[r²SCAN+rVV10] clean tungsten (110) surface, reaction C2H5O* + H2 → EtOH + H* at a full inhibitor layer of ethanol (bound by EtOH → C2H5O* + ½ H2; 6.7 per nm²), 1.48 nm² cell (remark: this method missed its lab check on layers' densities and losses): reaction energy with the products still adsorbed, referenced to the separated reactants = 0.06 eV, energy of the separated products relative to the separated reactants = 0.49 eV, overall reaction energy, separated reactants to separated products (annealed surface) = 0.35 eV, desorption energy of the gaseous by-product = 0.43 eV
[RPBE//rev-vdW-DF2] surface reaction N(CH3)2_ads → CH3NCH2_ads + H_ads on NiAl(110), Al/Ni termination (remark: not checked against measurements): energy of reaction with all species adsorbed separately = 0.37 eV
[r²SCAN+rVV10//rev-vdW-DF2] the reaction Al(Me-amd)I* → Al(Me-amd)* + I* on Al-terminated θ-CuAl2(001), Me-amd: N,N'-dimethylacetamidinate (remark: this method puts whole depositions too far uphill): energy of reaction with all species adsorbed separately = 0.26 eV
[r²SCAN+rVV10] amorphous Ta2O5 with 4.7 OH per nm², reaction O-H* + MoO2(acac)2 → O-MoO(OH)(acac)2* (MoO2(acac)2 = bis(acetylacetonato)dioxomolybdenum), 1.27 nm² cell (remark: not checked against measurements; one patch of a glass that a learned potential made; the slab has a lower form): reaction energy with the products still adsorbed, referenced to the separated reactants = -0.99 eV
[RPBE//rev-vdW-DF2] CHNH(a) → HCN(a) + H(a) on the Ru(10-15) facet (remark: not checked against measurements): energy of reaction with all species adsorbed separately = -0.37 eV
[rev-vdW-DF2 on r²SCAN+rVV10 geometries] amorphous HfO2 network, reaction Hf-O + HF → Hf-F + H-O of one molecule with one Hf-O bond, at one 2.01 Å bond picked as typical, with the attacked Hf bonded to 5 O, and the leaving O to 3 Hf at angles of 104° and 137° to the bond (remark: the same calculation in r2SCAN+rVV10 missed its lab check on reaction energies; a learned potential made the glass; other bonds change too; the search is unsure in glasses with a metal; the molecule splits at another bond first; the attacked bond doesn't fully break): ΔE_r with respect to the isolated gas molecule and the empty glass host (exothermic if < 0) = 0.07 eV
[RPBE//rev-vdW-DF2] the reaction CH3NH* → CH3N* + H* on Si-terminated ZrSi2(021) (axes c < a < b) (remark: not checked against measurements): energy of reaction with all species adsorbed separately = 0.05 eV
[RPBE//rev-vdW-DF2] reaction MoCp(CO)2(NO)* + O* → Mo(cyclo[CCHCHCHCH])(CO)2(NO)* + OH* on Mo(110) (remark: this method puts whole depositions too far uphill; a ligand is bound by another atom than usual): energy of reaction with all species adsorbed separately = 1.50 eV
[rev-vdW-DF2] cyclo[CH(SiH3)CHCHCHCH](ads) → Cp(ads) + SiH3(ads) on the Si-terminated (111) surface of C54-TiSi2 (remark: not checked against measurements; the surface itself rearranges): energy of reaction with all species adsorbed separately = -0.46 eV
[RPBE//r²SCAN+rVV10] clean Si(001)-2×1, with its top layer of As, reaction N (adatom) + As (top layer) → N (top layer) + As (adatom) (an adatom's exchange into the top layer), 2.36 nm² cell (remark: not checked against measurements): energy of reaction = -1.04 eV
[optB88-vdW//r²SCAN+rVV10] amorphous SiO2 with 4.1 OH per 100 Å² of surface, reaction [C2H3O2]* + WCl5 → Cl* + [C2H3O2]WCl4 at a full inhibitor layer of acetic acid (bound by AcOH + OH* → C2H3O2* + H2O; 3.4 per nm²), 1.45 nm² cell (remark: not checked against measurements; one patch of a glass that a learned potential made; the slab has a lower form): reaction energy with the products still adsorbed, referenced to the separated reactants = -1.19 eV, energy of the separated products relative to the separated reactants = -0.08 eV
[RPBE//r²SCAN+rVV10] Si(100)-(2×1) slab fully Br-capped at the dimers, one Br per dimer atom, etch step (*Si)2SiBr2 + HBr(g) → (*Si)SiBr3 + *SiH (HBr breaking the Si-Si back bond; once the site has reacted with 1 Br2), 1.18 nm² cell (remark: not checked against measurements; includes the strain of a crowded layer; one ligand starts as a bridge to another atom; other bonds change too): product energy with respect to the separated reactants = -2.79 eV